clean (0001) surface of ruthenium, reaction C4H9S* + NH3 → BuSH + NH2* at a full inhibitor layer of butanethiol (bound by BuSH → C4H9S* + ½ H2; 5.7 per nm²), 1.57 nm² cell, gas at 10 Pa
functional: transition-state theory on optB88-vdW//r2SCAN+rVV10
remark: r2SCAN+rVV10 missed its lab check on layers' densities and losses; a higher saddle may lie on the way
log10 of the rate constant of the reverse reaction in s⁻¹ at 250 °C: 10.3
log10 of the reactive sticking coefficient at 250 °C: -16.0

Mo(110), with half a layer of O in threefold hollows (2×1), reaction Hf(NMe2)4 → C8H23HfN4* + H* (by C-H scission, on the surface's metal atoms; Hf(NMe2)4 = tetrakis(dimethylamido)hafnium), 1.12 nm² cell, gas at 10 Pa
functional: transition-state theory on r2SCAN+rVV10
remark: this method missed its lab check on sticking probabilities; a lower path may exist; crowded by its periodic images; other bonds change too; with estimated vibrations
log10 of the rate constant of the reverse reaction in s⁻¹ at 250 °C: 9.6
log10 of the reactive sticking coefficient at 250 °C: 0.0

clean (111) surface of copper, reaction Ru(EtCp)2 → C14H17Ru* + H* (by C-H scission; Ru(EtCp)2 = bis(ethylcyclopentadienyl)ruthenium) at a full inhibitor layer of methanethiol (bound by MeSH → CH3S* + ½ H2; 6.1 per nm²), 1.48 nm² cell, gas at 10 Pa
functional: transition-state theory on r2SCAN+rVV10
remark: not checked against measurements; a surface atom is drawn up, over an unknown barrier; an unconfirmed saddle; with estimated vibrations
log10 of the rate constant of the reverse reaction in s⁻¹ at 250 °C: 6.5

amorphous Al₂O₃ with 7.2×10¹⁴ OH/cm², reaction [C4H9O3P]H* + HfCl4 → [C4H9O3P]HfCl3* + HCl at a full inhibitor layer of butylphosphonic acid (bound by BuPO3H2 + OH* → PC4H10O3* + H2O; 5.4 per nm²), less one molecule per cell,, 1.11 nm² cell, gas at 10 Pa
functional: transition-state theory on HSE06-D3(BJ)//r2SCAN+rVV10
remark: not checked against measurements; a chelated product may be lower; one patch of a glass that a learned potential made; the reference layer relaxed to a lower form; the slab has a lower form; with estimated vibrations
log10 of the rate constant of the reverse reaction in s⁻¹ at 250 °C: 11.1

clean (110) surface of tungsten, reaction WOCl4 → WOCl3* + Cl* at a full inhibitor layer of butanethiol (bound by BuSH → C4H9* + S* + ½ H2; 2.7 per nm²), 1.48 nm² cell, gas at 10 Pa
functional: transition-state theory on optB88-vdW//r2SCAN+rVV10
remark: not checked against measurements; an unconfirmed saddle; each molecule is taken to wait as the bound ion; the inhibitors move aside, over an unknown barrier; the top may be a constrained point on the way into the layer; with estimated vibrations
log10 of the rate constant of the reverse reaction in s⁻¹ at 400 °C: 3.8

clean TiN(100) surface, reaction Mo(NtBu)2(NMe2)2 → Mo(NtBu)2(NMe2)* + NMe2* (Mo(NtBu)2(NMe2)2 = bis(tert-butylimido)bis(dimethylamido)molybdenum) at a full inhibitor layer of ethanol (bound by EtOH → C2H5O* + ½ H2; 6.7 per nm²), less one molecule per cell,, 1.78 nm² cell, gas at 10 Pa
functional: transition-state theory on r2SCAN+rVV10
remark: not checked against measurements; a product has no bond to the surface, and might desorb; with estimated vibrations
log10 of the rate constant of the reverse reaction in s⁻¹ at 250 °C: 4.5

amorphous HfO₂ with 6.7×10¹⁴ OH/cm², reaction [C5H7O2]* + Hf(OtBu)4 → OtBu* + [C5H7O2]Hf(OtBu)3* (Hf(OtBu)4 = tetrakis(tert-butoxo)hafnium) at a full inhibitor layer of acetylacetone (enol) (bound by Hacac + OH* → C5H7O2* + H2O; 3.3 per nm²), 1.19 nm² cell, gas at 10 Pa
functional: transition-state theory on ωB97M-V//r2SCAN+rVV10
remark: not checked against measurements; a higher saddle may lie on the way; a product has no bond to the surface, and might desorb; an unconfirmed saddle; one patch of a glass that a learned potential made; with estimated vibrations
log10 of the rate constant of the reverse reaction in s⁻¹ at 250 °C: -16.5

amorphous Si₃N₄ with surface densities of 4.3 NH₂ and 4.3 NH per nm², reaction N-H* + MoCl5 → N-MoCl4* + HCl at a full inhibitor layer of pinacolborane (bound by HBpin + H* → BC6H12O2* + H2; 1.7 per nm²), 1.16 nm² cell, gas at 10 Pa
functional: transition-state theory on r2SCAN+rVV10
remark: not checked against measurements; its edge-sharing tetrahedra may be unusually reactive; one patch of a glass that a learned potential made; other bonds change too; the slab has a lower form; with estimated vibrations
log10 of the rate constant of the reverse reaction in s⁻¹ at 400 °C: 5.4
Arrhenius activation energy for product desorption into the gas phase at 400 °C: 0.51 eV
log10 of the prefactor of desorption of the gaseous product in s⁻¹ at 400 °C: 16.0
log10 of the first-order rate constant for desorption of the gaseous product in s⁻¹ at 400 °C: 12.2